V_O near the nitrided SiO2/polar-face 4H-SiC interface, defect 5.5 Å deep in amorphous SiO2 from interface no. 1, nitridated SiO2 on the Si face of (0001) 4H-SiC, at a site bound to 2 Si by HISS (remark: one site in one model; not converged with the cell's size; the same calculation in HSE06 missed its lab check) -> effective correlation energy U (charge +1) -1.55 eV
defect of charge +2 consisting of holes self-trapped as a peroxide in an amorphous oxide of indium, gallium and zinc in the atomic ratio 3:2:1, on atoms within a few angstroms of one oxygen site at the valence band top, originally bonded to zinc at 1.89 and 1.95 Å and indium at 2.00 Å by HSE06 (relaxed in HSE06) (remark: a learned potential made the glass; not checked against measurements, and a related check on crystals missed; one site in one model; a lower form of another sort isn't counted) -> effective correlation energy U -0.90 eV
low-density amorphous InGaZnO4 (5.53 g/cm³) with one O atom replaced by N, in place of an O atom that had two Ga neighbors at 1.81 and 1.90 Å and one In neighbor at 2.14 Å by DD-PBE0 (remark: a learned potential made the glass; not checked against measurements, and a related check on crystals missed; a single hole may be bound too weakly; one site in one model) -> effective correlation energy U 0.87 eV
O2 as a molecular interstitial in an amorphous oxide with cation composition Ga:Zn = 1:1, at a site next to a void, relaxing in charge state 0 to triplet O2 with one O–Zn bond of 2.46 Å and the other O not bonded to any metal by HSE06 (remark: a learned potential made the glass; not checked against measurements, and a related check on crystals missed; one site in one model) -> effective correlation energy U -0.29 eV
interstitial O2 in amorphous InGaZnO_x (In:Ga:Zn = 2:3:1), next to a void, where at charge 0 it settles as molecular O2 in the triplet state, both O atoms lacking bonds to metal cations by DD-PBE0 (remark: a learned potential made the glass; not checked against measurements, and a related check on crystals missed; one site in one model; includes a lasting rearrangement of the glass) -> effective correlation energy U -0.03 eV
V_O near the a-Al2O3/a-SiO2 interface, 4.1 Å from interface 2 in a-Al2O3, coordinated by 3 Al by HISS (remark: one site in one model; includes a wider rearrangement of the stack; the carrier is trapped on other atoms nearby; not converged with the cell's size; an unsure charge correction; a lower structure may be missing; the same calculation in HSE06 missed its lab check) -> effective correlation energy U (charge +1) -0.77 eV
self-trapped holes (a peroxide at charge +2) in amorphous In-Zn oxide (In:Zn = 1:2), on atoms within a few Å of an O site at the top of the valence band, originally bonded to Zn at 1.92 Å, Zn at 1.94 Å, In at 2.09 Å, Zn at 2.10 Å by HSE06 (relaxed in HSE06) (remark: a learned potential made the glass; not checked against measurements, and a related check on crystals missed; one site in one model) -> effective correlation energy U -0.55 eV
interstitial H atom close to the interface between SiO2 and Si(001) (model no. 2), 0.4 Å on the Si side of interface 2, coordinated by 2 Si at charge +1 and by 1 Si at charge -1 by HSE06 (remark: one site in one model; its depth differs with its charge; this method missed its lab check) -> effective correlation energy U (charge 0) -0.15 eV